Simulation summary

PBEsol predicts that an In dopant on a Sn site (In_Sn) (site 2 of 2) in ordered Sn0.75Ge0.25O2 in P2/m (substituted fraction x = 1/6) has a calculated maximum gap around the Fermi energy of 1.050 eV and a calculated gap between the highest occupied and lowest unoccupied levels of 0.000 eV.

MACE-MPA-0 (machine-learned potential) gives TaPtS3Se in Pm (remark: doubtful: it includes the strain energy of another functional's geometry) an E_f of -0.6 eV per atom.

rev-vdW-DF2 predicts that neutral H at an interstitial site (H_i) in ordered W0.5Mo0.5STe in P-6m2 (24-atom supercell, referenced to the pure elements) has a formation energy E_f of 0.2 eV.

SevenNet-0 (machine-learned potential) predicts that PdNiSi2 in Pmn21 (remark: doubtful: it relaxed to a cell whose proportions differ from the given one's by over 8%) has an average volume per atom of 14 Å³/atom.

r²SCAN predicts that the neutral Zr vacancy (V_Zr) (site 2 of 3) in Zr10Al6O in P-31m (34-atom supercell, referenced to the pure elements) (remark: doubtful: it includes the strain energy of another functional's geometry) has a formation energy E_f of 2.7 eV.

PBE+D3(BJ) gives the neutral S vacancy (V_S) (site 1 of 4) in ordered Hf0.75Ti0.25S2 in P2/m (24-atom supercell, referenced to the pure elements) (remark: doubtful) a formation energy E_f of 3.6 eV.

PBEsol gives a (11-20) slab of WC-type niobium nitride (8.8 Å thick) a surface energy γ of 3.2 J m⁻².

SevenNet-l3i5 (machine-learned potential) predicts that a (11-20) slab of MgMnMo2N4 in P-3m1 (5.7 Å thick) has a surface energy γ of 1.9 J m⁻².

PBEsol gives a (10-10) slab of Ti3CN2 in P-3m1 (10.4 Å thick) an average nearest-neighbor distance ⟨dNN⟩ of 2.005 angstrom, a film thickness (nucleus to nucleus) of 9.133 angstrom and a shortest interatomic contact of 1.883 angstrom.

AM05 predicts that the neutral O vacancy (V_O) (3-fold site) in monoclinic hafnium oxide in P21/c (supercell size: 24 atoms, chemical potential limit: Hf-rich) (remark: doubtful: it includes the strain energy of another functional's geometry) has a formation energy E_f of 1.3 eV.

HSE06@PBE gives beta-germanium nitride in P63/m a calculated bandgap energy of 3.3 eV.

optB88-vdW gives a sheet of Janus SnSSe in P3m1 (4 layers) (remark: doubtful) a valence band maximum below the vacuum level of 6.6 eV.

PBE predicts that a Ga dopant on a Ge site (Ga_Ge) in thortveitite-type indium germanate (substituted fraction x = 1/6) has a total magnetization of the cell of 1 μB and a maximum spin magnetic moment on a single atom of 0.286 μB.

HSE06@PBE predicts that the (110) surface of rutile MgF2 in P42/mnm (9.8 Å film) has a calculated minimum direct band gap of 8.144 eV. As measured, bulk MgF2 (P42/mnm) has a band gap of 12.2 eV.

r²SCAN gives a Mo dopant on a Nb site (Mo_Nb) in B1 niobium carbide (substituted fraction x = 1/16) a mean density of states in a window of roughly ±0.4 eV centred on EF of 0.361 states/eV per atom.

PBE gives ordered Ba0.5Sr0.5HfO3 in I-42m a compression modulus of 152 GPa.